Task: estimate the LDA result for the (110) surface of tetragonal Rh2WMg (#123) (8.1 Å thick layer).
Answer: E_surf 2.43 J/m2

Q: What does GGA-PBEsol give for the (11-20) surface of Ni2Ag2In5Bi (P3m1) (6.8 Å film)?
A: The E_surf is 0.66 J/m2.

Q: What does SOGGA give for the (100) surface of tetragonal AlCuPt2 (#139) (9.9 Å thick layer)?
A: The E_surf is 2.33 J/m2.

Task: estimate the PET-OMat-S (machine-learned potential) result for the (10-10) surface of trigonal ZnMn2O6 (#162) (12.4 Å thick layer).
Answer: E_surf 0.84 J/m2

Task: estimate the LDA result for the (11-20) surface of rhombohedral ordered Ga0.6Al0.4P0.6Sb0.4 (#160) (8.1 Å thick layer) (remark: doubtful: it includes the strain energy of another functional's geometry).
Answer: E_surf 0.71 J/m2

Q: What does HSE give for the (010) surface of orthorhombic Al2GaAg3 (#59) (13.1 Å thick layer) (remark: doubtful: it includes the strain energy of another functional's geometry)?
A: The E_surf is 0.94 J/m2.

Task: estimate the r2SCAN+SOC result for the (100) surface of YbCuAs2 (P4/nmm) (3.9 Å film) (remark: doubtful: it includes the strain energy of another functional's geometry).
Answer: E_surf 0.87 J/m2

Task: estimate the HSE result for the (100) surface of triclinic VO2 (#2) (4.6 Å thick layer) (remark: doubtful: it includes the strain energy of another functional's geometry).
Answer: E_surf 1.01 J/m2

Q: What does HSE give for the (110) surface of cubic SnCaSr (#216) (13.6 Å thick layer)?
A: The E_surf is 0.58 J/m2.

Task: estimate the MS-PBEl result for the (001) surface of Ti6C2N (P42/mnm) (9.2 Å film) (remark: doubtful: it includes the strain energy of another functional's geometry).
Answer: E_surf 3.06 J/m2

Task: estimate the r2SCAN+SOC result for the (11-20) surface of PtSbSe (P3m1) (3.9 Å film) (remark: doubtful: it includes the strain energy of another functional's geometry).
Answer: E_surf 0.54 J/m2

Q: What does GGA-PBEsol give for the (110) surface of tetragonal Sc3BC3 (#123) (9.3 Å thick layer)?
A: The E_surf is 1.32 J/m2.

Task: estimate the PET-OMat-S (machine-learned potential) result for the (10-10) surface of hexagonal Au5Y3 (#189) (6.3 Å thick layer).
Answer: E_surf 1.08 J/m2

Q: What does Stillinger-Weber (force field) give for the (100) surface of orthorhombic ordered Cd0.5Zn0.5S (#31) (7.9 Å thick layer)?
A: The E_surf is 1.02 J/m2.

Q: What does HSE give for the (11-20) surface of rhombohedral CrFrSe2 (#166) (5.8 Å thick layer) (remark: doubtful: it includes the strain energy of another functional's geometry)?
A: The E_surf is 0.34 J/m2.

Task: estimate the r2SCAN+rVV10+SOC result for the (110) surface of CsAuC2 (P4/mmm) (6.7 Å film).
Answer: E_surf 0.20 J/m2

Task: estimate the r²SCAN result for the (100) surface of tetragonal AuY5Se4 (#87) (13.6 Å thick layer).
Answer: E_surf 1.02 J/m2

Task: estimate the GGA-PBEsol result for the (10-11) surface of trigonal Ga6Hf10N (#162) (8.7 Å thick layer).
Answer: E_surf 2.12 J/m2

Q: What does HSE give for the (001) surface of orthorhombic NaHF2 (#58) (6.9 Å thick layer)?
A: The E_surf is 0.28 J/m2.

Task: estimate the MACE-MPA-0 (machine-learned potential) result for the (10-10) surface of hexagonal Al3ZnCa3Ge2 (#189) (6.0 Å thick layer).
Answer: E_surf 0.86 J/m2

Task: estimate the r2SCAN+SOC result for the (110) surface of tetragonal ZnRh3W2 (#123) (7.8 Å thick layer) (remark: doubtful: it includes the strain energy of another functional's geometry).
Answer: E_surf 2.83 J/m2

Q: What does rev-vdW-DF2 give for the (11-20) surface of rhombohedral ZnRh2Ba (#160) (8.7 Å thick layer) (remark: doubtful: it includes the strain energy of another functional's geometry)?
A: The E_surf is 1.32 J/m2.

Q: What does HSE give for the (110) surface of tetragonal W3Nb2Ta (#123) (9.1 Å thick layer) (remark: doubtful: it includes the strain energy of another functional's geometry)?
A: The E_surf is 3.06 J/m2.

Q: What does r²SCAN give for the (100) surface of orthorhombic Al2MgBaSi (#44) (9.0 Å thick layer)?
A: The E_surf is 0.73 J/m2.